Computed values

[r2SCAN ΔSCF on r2SCAN+rVV10 geometries] α-cristobalite SiO2(101) with 4.9 single silanols per nm², surface O atom (bonded to Si, and to Al of the adsorbate; 0.3 Å below the adsorbate-free surface's top heavy atom) beside the adsorbed product of the step O-AlMe(OiPr)* + H2O → O-Al(OH)(OiPr)* + CH4 (earlier: AlMe2(OiPr) monomer binds at O-H and loses Me as CH4), coverage 0.61 per nm² (remark: its lab check passed, but had no case like this; the product may have lower forms): O 1s binding energy (referenced to the vacuum level of the adsorbate-free surface, calibrated to one measured line) = 536.94 eV, O 1s binding energy shift relative to the substrate peak = -1.04 eV, initial-state contribution to the O 1s core-level shift relative to the substrate peak = -1.01 eV, ΔBE_final(O 1s) vs. substrate peak = -0.03 eV
[r2SCAN ΔSCF on r2SCAN+rVV10 geometries] amorphous Al2O3 with 7.2 OH per nm², surface O atom (bonded to H and Al, and to Si of the adsorbate; 0.1 Å below the adsorbate-free surface's top heavy atom) beside intact adsorbed SiCl2, coverage 0.90 per nm² (remark: its lab check passed, but had no case like this; one small patch, and a learned potential made the glass; the surface is metastable, as it has a lower form; at best metastable, as a reacted form is lower; a bond of the surface opens): O 1s binding energy (referenced to the vacuum level of the adsorbate-free surface, calibrated to one measured line) = 538.31 eV, O 1s binding energy shift relative to the substrate peak = 2.28 eV, initial-state contribution to the O 1s core-level shift relative to the substrate peak = 1.68 eV, ΔBE_final(O 1s) vs. substrate peak = 0.60 eV
[HSE06 ΔSCF on r2SCAN+rVV10 geometries] amorphous HfO₂ bearing 6.7 OH groups per square nanometer, O atom (bonded to C, and to Hf of the surface) of intact adsorbed benzaldehyde, coverage 0.84 × 10¹⁴ cm⁻² (remark: its lab check passed, but had no case like this; one small patch, and a learned potential made the glass): O 1s binding energy (referenced to the vacuum level of the adsorbate-free surface, calibrated to one measured line) = 537.12 eV, O 1s binding energy shift relative to the substrate peak = 2.77 eV